{"compound": "sulfur–arsenic neutral-atom pair in isolation", "system": "lowest electronic state found, unrestricted calculation", "method": "scalar-relativistic r2SCAN", "number of unpaired electrons (nα − nβ) at r = 0.2 Å": 1, "number of unpaired electrons (nα − nβ) at r = 0.25 Å": 1, "number of unpaired electrons (nα − nβ) at r = 0.3 Å": 1, "number of unpaired electrons (nα − nβ) at r = 0.35 Å": 1, "number of unpaired electrons (nα − nβ) at r = 0.4 Å": 3, "number of unpaired electrons (nα − nβ) at r = 0.45 Å": 3}
{"compound": "F-terminated β-Ga2O3(010) (11.6 F/nm²)", "system": "reaction Ga* + 3 F* + Al(CH3)3(g) → Ga vacancy + GaF2(CH3)(g) + AlF(CH3)2(g) at a top Ga atom (originally bonded to 3 F and 2 O), 1.37 nm² surface cell", "method": "RPBE//r2SCAN+rVV10", "remark": "r2SCAN+rVV10 missed its lab check on which materials etch; the surface is metastable, as it has a lower form", "overall reaction energy, normalized per atom removed [eV]": 0.65}
{"compound": "a-In–Ga–Zn–O with cation ratio In:Ga:Zn = 3:1:2", "system": "O atom (bonded to 3 In and 1 Zn at 2.10 to 2.38 Å), no defects, quench #4", "method": "HSE06 on r2SCAN geometries", "remark": "such values missed their lab check; a learned potential made the glass", "C_Q (e²qQ/h) of ¹⁷O [MHz]": 3.65}
{"compound": "bare TiN(100)", "system": "reaction [C6H13S]* + MoO2Cl2 → Cl* + [C6H13S]MoO2Cl at a full inhibitor layer of hexanethiol (bound by HexSH → C6H13S* + ½ H2; 5.6 per nm²), 1.78 nm² cell, gas at 10 Pa", "method": "transition-state theory on rev-vdW-DF2//r2SCAN+rVV10", "remark": "not checked against measurements; from a constrained structure, not a true saddle; the top may be a constrained point on the way into the layer; with estimated vibrations", "log10 of the reactive sticking probability at 400 °C": -20.1}
{"compound": "gas-phase reaction SnCl3(NiPr2) → SnHCl3 + iPrN=CMe2", "method": "transition-state theory on r2SCAN-D4//PBE0-D3(BJ)", "remark": "not checked against measurements", "log10 k∞ (s⁻¹) at 200 °C": -7.9, "log10 k∞ (s⁻¹) at 300 °C": -4.2, "log10 k∞ (s⁻¹) at 400 °C": -1.6}
{"compound": "one H atom on free-standing monolayer h-BN with a four-atom hole (one N and its three neighbours) whose 6 rim atoms are replaced by O", "system": "at its landing spot on the sheet", "method": "r2SCAN+rVV10", "out-of-plane distance from the sheet's midplane [Å]": 1.58, "Bader charge on H [e]": 0.01, "magnetic moment in the PAW sphere of H [μB]": 0.38, "nearest-neighbor distance from guest H to sheet O [Å]": 3.00, "nearest-neighbor distance from guest H to sheet B [Å]": 3.32, "greatest distance by which a membrane atom is displaced [Å]": 0.02}
{"compound": "SiH3 adsorbed on silicon (100)-(2×1) with one OH and one H on every dimer, the OH groups lined up on the same side of the row", "system": "not dissociated, surface concentration 0.85E14 cm-2", "method": "r2SCAN+rVV10", "remark": "at best metastable, as a reacted form is lower in r2SCAN+rVV10; a bond of the surface opens", "net charge of the adsorbed species by Bader partitioning [e]": -0.04, "shift in the local vacuum level above the surface upon adsorption [eV]": 0.04, "absolute value of the Hirshfeld magnetic moment on the adsorbate [μB]": 0.10}
{"compound": "PH3/(2×1)-O/W(110) with half a monolayer of threefold-site O", "system": "not dissociated, surface concentration 0.88E14 cm-2", "method": "RPBE", "remark": "at best metastable, as a reacted form is lower in r2SCAN+rVV10", "shortest P(adsorbate)-W(surface) bond length [Å]": 2.53}
{"compound": "the first transition state in the aqueous cleavage of the Si-Si bond of Si(OSiH3)(SiH3)2-SiH3 (a cluster model of silicon under its native oxide) by water", "system": "3 further explicit waters, in pure water, associative path; at this point: Si-O forms and 2 H transfers", "method": "ωB97M-V/SMD//B3LYP-D4", "Si-Si Wiberg bond order (bond to the leaving group)": 0.95, "partial charge on the central Si from IAO population analysis [e]": 0.55, "intrinsic atomic orbital (IAO) charge of the departing silicon [e]": 0.35, "forming-bond Si–O Wiberg index": 0.35}
{"compound": "neon–lead neutral-atom pair in isolation", "system": "lowest potential curve found, separated-atom asymptote set to zero", "method": "scalar-relativistic ωB97M-V", "remark": "not checked against measurements", "E_int at R = 0.25 Å [eV]": 7897.0, "E_int at R = 0.3 Å [eV]": 5083.5, "E_int at R = 0.35 Å [eV]": 3437.9, "E_int at R = 0.4 Å [eV]": 2416.0, "E_int at R = 0.45 Å [eV]": 1740.3, "E_int at R = 0.5 Å [eV]": 1273.9}
{"compound": "e + Hf(NCO) → Hf+ + NCO- + e (ion-pair production, gas phase)", "method": "CCSD(T)//ωB97X-D3(BJ)", "remark": "not checked against measurements; an atom's spin-orbit lowering may be too small", "thermochemical threshold Eth(0 K) [eV]": 8.17}
{"compound": "cluster of 4 Au atoms on the bare MgO(100) surface", "system": "most stable structure located, not reacted with the substrate", "method": "r2SCAN+rVV10", "remark": "this method missed its lab check", "cluster binding energy per atom vs. separated adatoms on the surface (positive = bound) [eV]": 1.09, "formation energy per atom with respect to bulk metal [eV]": 1.38, "average binding energy per atom of the supported cluster, free-atom reference (positive = bound) [eV]": 2.44, "energy to split into supported clusters of 2 and 2 atoms [eV]": 0.87}
{"compound": "hydroxylated α-cristobalite SiO2(101) with 4.9 single silanols per nm²", "system": "reaction O-GaMe2* + H2O → O-GaMe(OH)* + CH4 (co-reactant's ligand exchange; following O-H* + GaMe3 → O-GaMe2* + CH4; the grafted Ga is bonded to one O and one OH of the surface), 1.63 nm² surface cell", "method": "r2SCAN+rVV10", "Ga–O distance for the bond formed in the reaction, in the product [Å]": 1.79, "H–O distance for the bond formed in the reaction, in the product [Å]": 0.99}
{"compound": "4H-silicon carbide", "space_group": "P63mc, hexagonal", "system": "Fe at an interstitial site (Fe_i), N↑ − N↓ equivalent to 1 μB at q = -1 and 0 μB at q = -2", "method": "DFT (r2SCAN)", "remark": "such energies were too low in their lab check", "vertical photoionization energy for electron emission from charge state -2 [eV]": 0.61, "vertical emission energy for radiative hole capture at charge state -2 [eV]": 2.00, "vertical valence-band-to-defect transition energy, initial charge -1 [eV]": 2.59}
{"compound": "zinc blende Si0.5Ge0.5", "system": "H at an interstitial site (H_i), ordered compound, not a random alloy, M_tot(q = 0) = 1 μB, M_tot(q = -1) = 0 μB", "method": "hybrid DFT (HSE06)", "remark": "one charge is never the lowest (negative U); such values missed their lab check", "energy released on relaxing charge state 0 from the equilibrium geometry of charge state -1 to its own [eV]": 0.11, "Huang–Rhys factor S for relaxation in charge state 0 from the geometry of charge state -1": 6.0, "effective phonon frequency ħΩ for charge state 0 in the 0/-1 configuration coordinate diagram [meV]": 17, "energy released on relaxing charge state -1 from the equilibrium geometry of charge state 0 to its own [eV]": 0.13, "Huang–Rhys factor S for relaxation in charge state -1 from the geometry of charge state 0": 6.8, "effective phonon frequency ħΩ for charge state -1 in the 0/-1 configuration coordinate diagram [meV]": 19}
{"compound": "tetragonal (P42/nmc) phase of Hf0.5Zr0.5O2 doped with Mg on 9.38% of cation sites, with 4.69% of the O sites vacant for charge compensation", "system": "zero pressure, one Zr15Hf14Mg3O61 SQS", "method": "DFT (r2SCAN)", "remark": "not checked against measurements", "computed E_gap (counting any defect levels) [eV]": 4.3}
{"compound": "LuTl3", "space_group": "Pm-3m, cubic", "system": "crystal structure from r2SCAN", "method": "hybrid DFT (HSE06)", "mean Fermi velocity vF [×10⁵ m/s]": 11.6}
{"compound": "2H-aluminum nitride", "system": "Fe substituting for Al (FeAl), charge state -1, 4 unpaired electrons, free-carrier scattering neglected, defect concentration 1 × 10²⁰ cm⁻³, directionally averaged", "method": "r2SCAN + T-matrix and Boltzmann transport", "remark": "this method missed its lab check on dopants that give free carriers; the defect's scattering is probably a little low; leaves out scattering by the defect's spin or reorientation", "lattice thermal conductivity at room temperature with defect scattering from force-constant changes only [W/(m·K)]": 196}
{"compound": "OsAl", "space_group": "Pm-3m, cubic", "system": "V_Al–B complex", "method": "r2SCAN+rVV10 on rescaled r2SCAN geometries", "remark": "not checked against measurements; the lone vacancy reconstructs, with one Os atom moved from its own site to a site of Al", "log10 of the vacancy-to-host-atom ratio at which half of the boron is trapped at 100 °C": -30.2, "log10 of the vacancy-to-host-atom ratio at which half of the boron is trapped at 400 °C": -16.9, "log10 of the vacancy-to-host-atom ratio at which half of the boron is trapped at 800 °C": -10.7}
{"compound": "monoclinic P21/c ZrO2 with 3.12% cation-site Ba doping and 1.56% of O sites vacant for charge compensation", "system": "εxx = εyy = -3% referred to the polar phase's (001) plane, this phase's own lowest-energy orientation, one SQS realization, Zr31BaO63", "method": "HSE06 on r2SCAN+rVV10 geometries", "remark": "not checked against measurements", "computed E_gap (counting any defect levels) [eV]": 5.3}
{"compound": "titanium disilicide", "space_group": "Fddd, orthorhombic", "system": "H at an interstitial site (H_i), axes labelled so that c > b > a", "method": "LAK + defect scattering theory", "remark": "not checked against measurements", "Tr(Δρ0)/(3c) (c → 0) [μΩ cm per at.%]": 1.15}
{"compound": "a-In–Ga–Zn–O with cation ratio In:Ga:Zn = 1:1:2", "system": "Zn atom (neighbours O at 1.92, 1.94 and 1.96 Å; nearest metal Zn at 2.75 Å; 1.72 Å from the defect) at an O vacancy (charge +1; the missing O was bonded to 2 In and 2 Zn; nearest metals Zn at 1.7 Å, In at 2.3 Å, In at 2.8 Å, Zn at 3.1 Å and Ga at 3.1 Å)", "method": "LAK on r2SCAN geometries", "remark": "a learned potential made the glass; it may ionize in a larger cell; this form is never the stable one in HSE06", "s-like net spin within the atom's PAW radius [electrons]": 0.044, "np↑ − np↓ within the atomic PAW sphere [electrons]": 0.044, "l = 2 spin population in the atom's PAW augmentation sphere [electrons]": 0.009}
{"compound": "transfer of one oxygen atom from adsorbed MoO2Cl to the Mo/N-terminated β-Mo2N(001) surface to leave adsorbed MoOCl", "method": "optB88-vdW//rev-vdW-DF2", "remark": "the same calculation in rev-vdW-DF2 missed its lab check", "Ea from the adsorbed reactant [eV]": 0.94}
{"compound": "the reaction Al(CH3CH(CH2)CH3)3* → Al(CH3CH(CH2)CH3)2* + CH3CH(CH2)CH3* on Al-terminated θ-CuAl2(001) precovered with 21.9 Cu per nm²", "system": "1.83 nm² cell", "method": "RPBE//rev-vdW-DF2", "remark": "the layer has a lower arrangement that the search missed; the layer is metastable", "Ea from the adsorbed reactant [eV]": 0.14, "ETS relative to the gas-phase reactant [eV]": 0.09}